[rev-vdW-DF2] B1 N1 (P-6m2, hexagonal): lattice constant a = 2.513 Å, lattice constant c = 6.496 Å, density = 2.320 g/cm³, mean distance to the nearest neighbour = 1.451 Å, mean spacing of the layers = 3.248 Å; vs experiment: a = 2.504, c = 6.674 Å (α-B1 N1, graphite type); B1 N1 (phase not stated): density 2.27 g/cm³ (theoretical full density, non-cubic form)
[PBE] Hf1 Se1 Te1 (P3m1, trigonal), two-dimensional structure, 4 monolayers (remark: doubtful): work function = 4.83 eV
[LDA] C3 N1 Zr4 (R-3m, rhombohedral), (11-20) surface, film 8.3 angstroms in thickness (remark: doubtful: it includes the strain energy of another functional's geometry): surface energy = 3.54 J/m²
[SevenNet-0 (machine-learned potential)] B4 N1 P3 (Pmm2, orthorhombic), B_i^×, relative to the pure elements, supercell of 32 atoms: formation energy = -0.07 eV
[PBE] PbSn4SeTe4 (I4mm) (remark: doubtful: the gap is so narrow that the bands may be inverted): electron effective mass = 0.47 electron masses
[PBEsol] C5 Hf2 Ta3 (Immm, orthorhombic), (010) surface, film 6.8 angstroms in thickness: work function = 3.52 eV
[PBE] 6H-SiC (P6_3mc, hexagonal), Al_Si (site 2 of 3), site fraction 1/24: lattice constant a = 3.105 Å, lattice constant c = 15.29 Å, mean distance from the doped site to its 4 nearest neighbours = 1.989 Å, change in volume per atom = 0.672 %
[r2SCAN+D3(BJ)] Bi1 Sb3 Se1 Te5 (Cm, monoclinic), Ge_Sb (site 3 of 3), site fraction 1/9: lattice constant a = 7.311 Å, lattice constant b = 4.234 Å, lattice constant c = 20.71 Å, mean distance from the doped site to its 6 nearest neighbours = 2.987 Å, change in volume per atom = -1.492 %
[PBEsol] Al2 N1 P1 (P3m1, trigonal), Si_P, dopant: Si, 25%: lattice constant a = 3.409 Å, lattice constant c = 5.958 Å, mean distance from the doped site to its 4 nearest neighbours = 2.351 Å, change in volume per atom = -0.046 %
[MEAM (force field)] Fe5Co (Cmmm), (010) surface, 8.0 Å film: surface energy = 2.31 J/m²
[rev-vdW-DF2] Mo4STe7 (P3m1), Sn substituting for Mo (site 2 of 4), 1 in 12: substitution energy = 2.47 eV
[HSE03] BaSrTi2O6 (R3m): calculated widest gap near the Fermi level = 3.377 eV, calculated gap between filled and empty levels = 3.377 eV; vs experiment: Ba0.5Sr0.5TiO3 (alloy, Pm-3m): optical gap 3.96 eV (film)
[PBE] Na2 O4 Ta1 Zn1 (P-6m2, hexagonal), N_O (next to 3 Ta), dopant: N, 6.25% (remark: doubtful): density of states within about 0.4 eV of the Fermi level = 0.127 states/eV per atom
[SevenNet-l3i5 (machine-learned potential)] Hf1 N6 W5 (P-31m, trigonal), (10-10) surface, film 8.6 angstroms in thickness: surface energy = 2.03 J/m²
[PBEsol] As3 Br1 Cl2 Zn6 (P31m, trigonal): formation energy = -0.36 eV per atom
[LDA] EuS (Fm-3m): mean Fermi velocity = 1.573 10⁵ m/s, largest spin moment on one atom = 6.698 μB
[PBE0@PBE] S1 Se1 W1 (P-3m1, trigonal), two-dimensional structure, 3 monolayers (remark: doubtful): electron affinity = 3.66 eV
[HSE06] Mg2 O3 Zn1 (Immm, orthorhombic), (001) surface, film 13.6 angstroms in thickness: calculated smallest direct gap = 2.847 eV
[PBE] Ta2Nb3N5 (P-6m2): density of states within about 0.4 eV of the Fermi level = 0.100 states/eV per atom
[r2SCAN] tetragonal AgInSe2, Va_In^×, 32 atoms per supercell: mean outward shift of the defect site's first shell of neighbours = -0.157 Å, largest shift of a host atom = 0.235 Å
[HSE06@PBE] matlockite-type BaFI (P4/nmm): calculated band gap = 4.82 eV
[PBEsol] B2 CoAl (Pm-3m, cubic) (remark: doubtful): mean Fermi velocity = 2.911 10⁵ m/s
[PBE] Mo1 Nb2 O6 V1 (R3, rhombohedral) (remark: doubtful: it includes the strain energy of another functional's geometry): energy of mixing from V3MoO6 and Nb3MoO6 in the R3 structure = -26.34 meV/atom
[AM05] Si4Sn3Ge (Pm-3m): density of states within about 0.4 eV of the Fermi level = 0.605 states/eV per atom
[r2SCAN] skippenite (Bi2Se2Te), two-dimensional structure, 3 monolayers: electron affinity = 4.75 eV
[PBEsol] ordered Mg0.4Zn0.6Te (R3m, rhombohedral): volume = 30.0 Å³ per atom
[PBE] ordered KCl0.6Br0.4 (C2/m, monoclinic), S_Cl (site 2 of 2), dopant: S, 11.1%: lattice constant a = 15.17 Å, lattice constant b = 4.630 Å, lattice constant c = 11.36 Å, mean distance from the doped site to its 6 nearest neighbours = 3.284 Å, change in volume per atom = 0.558 %
[HSE06@PBE] ordered In0.5Ga0.5S0.5Se0.5 (R3m, rhombohedral), two-dimensional structure, 2 monolayers (remark: doubtful): ionization energy = 5.73 eV
[PBEsol] P1 Ru2 (Fm-3m, cubic), (111) surface, film 9.5 angstroms in thickness: density of states within about 0.2 eV of the Fermi level = 1.325 states/eV per atom
[PBE] Ag1 Au1 O12 Ti4 Y2 (Pm, monoclinic) (remark: doubtful: it includes the strain energy of another functional's geometry): energy of mixing from YAuTi2O6 and YAgTi2O6 in the Pmn21 structure = 4.088 meV/atom
[PBEsol] Sn2GeS2Se4, neutral S vacancy (next to 2 Ge and 1 Sn) in a sheet, 27-atom cell, from the pure elements (remark: doubtful): formation energy = 0.82 eV
[EAM (force field)] 2H Cu3Al martensite, (100) surface, film 8.5 angstroms in thickness: surface energy = 1.17 J/m²